Simulation summary

In2ScN3 (space group Immm); PET-OMat-S (machine-learned potential); ΔH_f: -0.44 eV/atom
discandium carbide (space group P-3m1); LDA (remark: doubtful: it includes the strain energy of another functional's geometry); ΔH_f: -0.47 eV/atom
Cu4Ni3 (space group R3m); r²SCAN; ΔH_f: 0.03 eV/atom
HfZnLi2S4 (space group P-42m); SevenNet-0 (machine-learned potential); ΔH_f: -1.23 eV/atom
Mg4SrO5 (space group C2/m); r²SCAN; ΔH_f: -2.88 eV/atom
Co6TaZrSc4 (space group I4/mmm); r²SCAN; ΔH_f: -0.33 eV/atom
ordered Pt3Si0.25Ge0.75 (space group Cm); r²SCAN; ΔH_f: -0.37 eV/atom
Al8Ni4Pt2IrCu (space group C2/m); HSE; ΔH_f: -0.81 eV/atom
lapieite (NiCuSbS3); SOGGA (remark: doubtful: it includes the strain energy of another functional's geometry); ΔH_f: -0.30 eV/atom
RhSc6As2 (space group P-62m); SevenNet-0 (machine-learned potential); ΔH_f: -0.92 eV/atom
ZnCdMg6O8 (space group C2/m); r2SCAN+rVV10 (remark: doubtful: it includes the strain energy of another functional's geometry); ΔH_f: -2.59 eV/atom
SnGaTi4 (space group P-6m2); rev-vdW-DF2 (remark: doubtful: it includes the strain energy of another functional's geometry); ΔH_f: -0.32 eV/atom
InBiAg2S4 (space group Pmn21); GGA-PBEsol (remark: doubtful: it relaxed to a cell whose proportions differ from the given one's by over 8%); ΔH_f: -0.29 eV/atom
RhV (space group P2/m); r²SCAN; ΔH_f: -0.43 eV/atom
CsCuF3 (space group I4/mcm); WC (remark: doubtful: it includes the strain energy of another functional's geometry); ΔH_f: -2.04 eV/atom
Sn2SiGeTe6 (space group P31m); rMS-RPBEl (remark: doubtful: it includes the strain energy of another functional's geometry); ΔH_f: -0.13 eV/atom
CdK2Cs2P2 (space group R-3m); MS2 (remark: doubtful: it includes the strain energy of another functional's geometry); ΔH_f: -0.36 eV/atom
GaNi4Y4 (space group C2/m); mBEEF (remark: doubtful: it includes the strain energy of another functional's geometry); ΔH_f: -0.53 eV/atom
Cr3W2V (space group P4/mmm); GGA-PBEsol; ΔH_f: -0.02 eV/atom
Lu2Ba3O6 (space group I4/mmm); WC (remark: doubtful: it includes the strain energy of another functional's geometry); ΔH_f: -3.20 eV/atom
GaZnMg4 (space group P4/mmm); HSE (remark: doubtful: it includes the strain energy of another functional's geometry); ΔH_f: -0.04 eV/atom
ZrHfC (space group P3m1); r²SCAN; ΔH_f: -0.75 eV/atom
Cu2USr2S5 (space group C2/m); MACE-MPA-0 (machine-learned potential); ΔH_f: -1.37 eV/atom
NiPtCo2Fe2 (space group P-3m1); LDA (remark: doubtful: it includes the strain energy of another functional's geometry); ΔH_f: 0.05 eV/atom
SnFeMn2 (space group F-43m); r2SCAN+rVV10; ΔH_f: 0.08 eV/atom
Cd3Mg2STe4 (space group Imm2); r²SCAN; ΔH_f: -0.82 eV/atom
ZrSe2Br2 (space group P-1), 2D form, 1 ML; r2SCAN+D3(BJ); ΔH_f: -1.35 eV/atom
CoO8Cl2 (space group R-3); mBEEF (remark: doubtful: it includes the strain energy of another functional's geometry); ΔH_f: -0.18 eV/atom
Hg2CdMgSe4 (space group I-42m); r2SCAN+D3(BJ)+SOC (remark: doubtful: it includes the strain energy of another functional's geometry); ΔH_f: -0.67 eV/atom
Ba3Mg4La (space group P4/mmm); r2SCAN+D3(BJ)-ATM (remark: doubtful: it includes the strain energy of another functional's geometry); ΔH_f: -0.05 eV/atom
Mg2Pd5PtB (space group I4mm); PET-OMat-S (machine-learned potential); ΔH_f: -0.64 eV/atom
HfTiMoNi (space group P4mm); optPBE-vdW (remark: doubtful: it includes the strain energy of another functional's geometry); ΔH_f: -0.28 eV/atom